Computed values

## Pd3In (Pm-3m), +2% uniaxial strain along [001], other dimensions held
PET-OMAD-S (machine-learned potential) results
strain energy Es: 3.520 meV per atom
longitudinal stress in uniaxial tension (+) or compression (−): 3.509 GPa

## TiV3In2C2 (P3m1)
r2SCAN results
theoretical bandgap energy: 0.00 eV

## ordered Hf0.25Zr0.75MoN (I4mm)
MACE-MPA-0 (machine-learned potential) results
Voigt–Reuss–Hill shear modulus: 120.6 GPa
VRH Young's modulus: 315.6 GPa
second-order elastic constant C11: 485.6 GPa
second-order elastic constant C12: 165.5 GPa
second-order elastic constant C13: 177.0 GPa
second-order elastic constant C33: 457.2 GPa

## ordered Ga0.75Al0.25Sb0.5P0.5 (Cmm2)
r2SCAN results
remark: doubtful
effective mass of electrons: 0.17 mₑ

## tantalum tetrafluoride (TaF4) (I4/mmm), (001)-plane biaxial strain: -3%
r2SCAN+D3(BJ) results
V/N: 12.2 Å^3/atom

## Rb2CuBr3Cl (Amm2)
HSE06 results
remark: not the ground state
frequency of the lowest Γ-point optical mode (negative values denote imaginary frequencies): 32.30 cm⁻¹

## CuNbGe (I4/mmm)
HSE06 results
V/N: 14.7 Å^3/atom

## KNa2TlBrCl3 (Pm), (001)-plane biaxial strain: +3%
CAM-B3LYP results
theoretical minimum direct energy gap: 7.454 eV
strain energy Es: 4.683 meV per atom
average in-plane stress (tensile positive): 0.843 GPa

## ScInS2 (R-3m)
HSE06 results
second-order elastic constant C13: 28.70 GPa
second-order elastic constant C33: 106.7 GPa
second-order elastic constant C44: 22.30 GPa
isotropic Poisson ratio (VRH): 0.266
longitudinal sound velocity vl (polycrystalline): 4.713 km s⁻¹
transverse elastic wave velocity in the polycrystal: 2.660 km s⁻¹

## LaNiCuGa (R3m), +3% axial strain in the [1-100] direction
r2SCAN results
frequency of the lowest Γ-point optical mode (negative values denote imaginary frequencies): 80.12 cm⁻¹

## Ca2ZnAsSb (Cmc2_1)
r2SCAN results
remark: without LO-TO splitting
highest optical phonon frequency at Γ: 237 cm⁻¹

## Na2AuPO4 (I-42m), on the lattice of Na2AgPO4
r2SCAN0+SOC results
theoretical bandgap energy: 2.81 eV

## Ba3Br2Cl4 (Amm2)
r2SCAN results
average electronic part of the relative permittivity: 3.153
directionally averaged long-wavelength refractive index: 1.776

## SrCaN2H (P-1)
rVV10 results
remark: doubtful: it includes the strain energy of another functional's geometry
enthalpy of formation: -0.68 eV atom⁻¹

## MnCo2Ge (Fm-3m), at 2.5 GPa
PBEsol results
V/N: 11.2 Å^3/atom

## La4Se3SCl4 (Pm), +1.2% biaxial strain in the (001) plane
r2SCAN+D3(BJ) results
average electronic part of the relative permittivity: 6.098
directionally averaged long-wavelength refractive index: 2.470

## ordered In0.5Al0.5S (C2/c)
r2SCAN results
θD from elastic constants: 194.7 K

## SnHg4S2Te3 (Cm)
HSE06 results
theoretical bandgap energy: 0.00 eV

## Pb2SiGe2 (Cm)
PBEsol results
V/N: 28.5 Å^3/atom

## ordered In1.5Ga0.5Sb (P-3m1)
r2SCAN results
V/N: 26.2 Å^3/atom

## LuNi4Sn (F-43m)
PBEsol+DMFT results
largest screened d-shell local moment in the paramagnetic phase: 0.102 μ_B
highest instantaneous on-site magnetic moment of the d electrons: 1.012 μ_B
quasi-particle mass in units of the bare band mass: 1.456

## Ba2MnZn2As2O2 (I4/mmm), (001)-plane biaxial strain: +0.5%
r2SCAN+rVV10 results
D(E) averaged from about 0.2 eV below to about 0.2 eV above EF: 0.054 states/eV per atom
spin polarization near the Fermi level: 43.87 %
largest on-site spin moment: 4.177 μ_B
strain energy Es: 0.502 meV per atom
average in-plane stress (tensile positive): 0.842 GPa

## CdZn2S3 (I-4m2), (001) plane strained biaxially by +3%, remaining dimensions unchanged
HSE06 results
theoretical bandgap energy: 2.59 eV

## TiPtSi (F-43m), +3% biaxial strain in the (110) plane, other dimensions held
r2SCAN results
strain energy Es: 35.82 meV per atom
average in-plane stress (tensile positive): 10.81 GPa

## Ta4Au (Fmmm), -3% biaxial strain in the (010) plane
PET-OMAD-S (machine-learned potential) results
strain energy Es: 23.03 meV per atom
average in-plane stress (tensile positive): -7.511 GPa

## ordered InP0.8Sb0.2 (Imm2)
GFN1-xTB (tight binding) results
V/N: 27.8 Å^3/atom

## Zr3S4Se2 (P3m1)
rVV10 results
V/N: 24.1 Å^3/atom

## ordered TlCl0.4Br0.6 (C2/m)
BEEF-vdW results
enthalpy of formation: -1.13 eV atom⁻¹

## LaIrSn3 (I4mm)
r2SCAN results
remark: without LO-TO splitting
highest optical phonon frequency at Γ: 216 cm⁻¹

## ZrTaAlC (P-6m2)
PBEsol results
bulk modulus K: 168 GPa

## ordered MgSe0.75Te0.25 (Cm), +1% axial strain in the [010] direction
PBEsol results
frequency of the lowest Γ-point optical mode (negative values denote imaginary frequencies): 45.80 cm⁻¹
average electronic part of the relative permittivity: 5.010
directionally averaged long-wavelength refractive index: 2.238

## BaMgSbH (P3m1)
PBEsol results
V/N: 24.4 Å^3/atom